transition-state theory on HSE06-D3(BJ)//r2SCAN+rVV10 gives the reaction O-H* + SiMe2(nBu)(NMe2) → O-SiMe2(nBu)* + HNMe2 (SiMe2(nBu)(NMe2) = butyl(dimethylamino)dimethylsilane) on methylated amorphous SiO2 (a model of SiOCH), with 2.8 Si-CH3 and 1.4 OH per nm² (1.45 nm² cell, gas at 10 Pa) (remark: r2SCAN+rVV10 missed its lab check on sticking probabilities; one patch of a glass that a learned potential made; the slab may have a lower form) an activation energy for reaction out of the adsorbed state from the Arrhenius equation at 250 °C of 0.68 eV, a log10 of the forward rate constant from the adsorbed state (s⁻¹) at 250 °C of 4.8, a log kb (base 10, backward reaction, s⁻¹) at 250 °C of -1.7 and a log10 of the reaction probability at 250 °C of -4.3.

transition-state theory on rev-vdW-DF2//r2SCAN+rVV10 gives the reaction O-H* + HfCp2Me2 → O-Hf(C5H5)2Me* + CH4 (HfCp2Me2 = bis(cyclopentadienyl)dimethylhafnium) on β-Si3N4(0001) with 6.0 OH and 6.0 NH per nm² (1.50 nm² cell, gas at 10 Pa) (remark: this method missed its lab check on sticking probabilities; the slab has a lower form) an activation energy for reaction out of the adsorbed state from the Arrhenius equation at 250 °C of 0.27 eV, a log10 of the forward rate constant from the adsorbed state (s⁻¹) at 250 °C of 9.3, a log kb (base 10, backward reaction, s⁻¹) at 250 °C of -9.1 and a log10 of the reaction probability at 250 °C of -3.8.

transition-state theory on optB88-vdW//r2SCAN+rVV10 gives the reaction nPrCOOH → C4H7O2* + H* (by C-H scission; nPrCOOH = butanoic acid) on bare W(110) (1.13 nm² cell, gas at 10 Pa) (remark: r2SCAN+rVV10 missed its lab check on sticking probabilities; the adsorbed molecule has a nearly broken bond) an activation energy for reaction out of the adsorbed state from the Arrhenius equation at 250 °C of 0.62 eV and a log10 of the forward rate constant from the adsorbed state (s⁻¹) at 250 °C of 7.4.

transition-state theory on optB88-vdW//r2SCAN+rVV10 gives the reaction Ru(tmm)(CO)3 → Ru(tmm)(CO)2* + CO* (Ru(tmm)(CO)3 = tricarbonyl(trimethylenemethane)ruthenium) at a full inhibitor layer of hexafluoroacetylacetone (enol) (bound by Hhfac → C5HO2F6* + ½ H2; 2.8 per nm²), less one molecule per cell, on clean TiN(100) (1.78 nm² surface unit cell, gas-phase pressure of 10 Pa) (remark: not checked against measurements; its electronic state is in doubt; the inhibitors move aside, over an unknown barrier; with estimated vibrations) an activation energy for reaction out of the adsorbed state from the Arrhenius equation at 250 °C of 1.39 eV, a log10 of the forward rate constant from the adsorbed state (s⁻¹) at 250 °C of -2.1, a log kb (base 10, backward reaction, s⁻¹) at 250 °C of 8.0 and a log10 of the forward rate per site in s⁻¹ at 250 °C, ignoring the reverse reaction of -8.9.

transition-state theory on rev-vdW-DF2//r2SCAN+rVV10 gives the reaction C4H10O3P* + H2O → BuPO3H2 + OH* at a full inhibitor layer of butylphosphonic acid (bound by BuPO3H2 → PC4H10O3* + ½ H2; 5.9 per nm²) on Mo(110) (clean surface) (1.54 nm² surface unit cell, gas-phase pressure of 10 Pa) (remark: r2SCAN+rVV10 missed its lab check on layers' densities and losses; a higher saddle may lie on the way; includes a rearrangement of the surface; other bonds change too) an activation energy for reaction out of the adsorbed state from the Arrhenius equation at 250 °C of 0.74 eV and a log10 of the forward rate constant from the adsorbed state (s⁻¹) at 250 °C of 2.5.

transition-state theory on ωB97M-V//r2SCAN+rVV10 gives the reaction O-H* + Hf(NMe2)4 → O-Hf(NMe2)3* + HNMe2 (Hf(NMe2)4 = tetrakis(dimethylamido)hafnium) at a full inhibitor layer of methanesulfonic acid (bound by MeSO3H + OH* → CH3SO3* + H2O; 4.2 per nm²), less one molecule per cell, on amorphous HfO₂ with 6.7×10¹⁴ OH/cm² (1.19 nm² surface unit cell, gas-phase pressure of 10 Pa) (remark: not checked against measurements; an unconfirmed saddle; one patch of a glass that a learned potential made; the reference layer relaxed to a lower form; with estimated vibrations) an activation energy for reaction out of the adsorbed state from the Arrhenius equation at 250 °C of 0.28 eV, a log10 of the forward rate constant from the adsorbed state (s⁻¹) at 250 °C of 5.2, a log kb (base 10, backward reaction, s⁻¹) at 250 °C of 11.9 and a log10 of the reaction probability at 250 °C of -5.3.

transition-state theory on optB88-vdW//r2SCAN+rVV10 predicts that the reaction RuCp2 → C10H9Ru* + H* (by C-H scission; RuCp2 = bis(cyclopentadienyl)ruthenium) at a full inhibitor layer of butanal (bound by butanal → C4H7O* + ½ H2; 3.8 per nm²) on bare Ru(0001) (1.57 nm² cell, gas at 10 Pa) (remark: not checked against measurements; the inhibitors move aside, over an unknown barrier; with estimated vibrations) has an activation energy for reaction out of the adsorbed state from the Arrhenius equation at 250 °C of 1.65 eV, a log10 of the forward rate constant from the adsorbed state (s⁻¹) at 250 °C of -3.8, a log kb (base 10, backward reaction, s⁻¹) at 250 °C of 0.1 and a log10 of the reaction probability at 250 °C of -13.3.

transition-state theory on r2SCAN+rVV10 predicts that the reaction [C4H9O3P]H* + HfCl4 → [C4H9O3P]HfCl3* + HCl at a full inhibitor layer of butylphosphonic acid (bound by BuPO3H2 + OH* → PC4H10O3* + H2O; 4.7 per nm²) on amorphous Ta2O5 with 4.7 OH per nm² (1.27 nm² cell, gas at 10 Pa) (remark: not checked against measurements; one patch of a glass that a learned potential made; the slab has a lower form; with estimated vibrations) has an activation energy for reaction out of the adsorbed state from the Arrhenius equation at 250 °C of 0.74 eV, a log10 of the pre-exponential factor for the reaction from the adsorbed state in s⁻¹ at 250 °C of 11.4, a log10 of the forward rate constant from the adsorbed state (s⁻¹) at 250 °C of 4.3 and a log10 of the reaction probability at 250 °C of -8.5.

transition-state theory on r2SCAN+rVV10 gives the reaction [C2H3O2]* + Hf(NMe2)4 → NMe2* + [C2H3O2]Hf(NMe2)3* (Hf(NMe2)4 = tetrakis(dimethylamido)hafnium) at a full inhibitor layer of acetic acid (bound by AcOH + OH* → C2H3O2* + H2O; 5.4 per nm²), less one molecule per cell, on amorphous Al₂O₃ with 7.2×10¹⁴ OH/cm² (1.11 nm² surface unit cell, gas-phase pressure of 10 Pa) (remark: not checked against measurements; one patch of a glass that a learned potential made; the reference layer relaxed to a lower form; the slab has a lower form; with estimated vibrations) an activation energy for reaction out of the adsorbed state from the Arrhenius equation at 250 °C of 1.79 eV, a log10 of the pre-exponential factor for the reaction from the adsorbed state in s⁻¹ at 250 °C of 13.1, a log10 of the forward rate constant from the adsorbed state (s⁻¹) at 250 °C of -4.1 and a log10 of the forward rate per site in s⁻¹ at 250 °C, ignoring the reverse reaction of -13.5.